{"formula": "interstitial Ir in a-SiCN:H with 39 at.% H", "case": "in the +2 charge state, mean over the most stable site of each cell", "xc": "r²SCAN", "remark": "this method missed its lab check; the glass is a bond-switching model", "d_min(Ir–X), X = any neighbouring atom [Å]": 1.58}
{"formula": "iridium interstitial in amorphous SiO2", "case": "in the 0 charge state, mean over the most stable site of each cell", "xc": "r²SCAN", "remark": "this method missed its lab check; a learned potential made the glass", "d_min(Ir–X), X = any neighbouring atom [Å]": 1.91}
{"formula": "an extra Ir atom in amorphous Al2O3", "case": "charge +3, mean over cells' lowest sites", "xc": "r²SCAN", "remark": "this method missed its lab check; a learned potential made the glass", "d_min(Ir–X), X = any neighbouring atom [Å]": 1.97}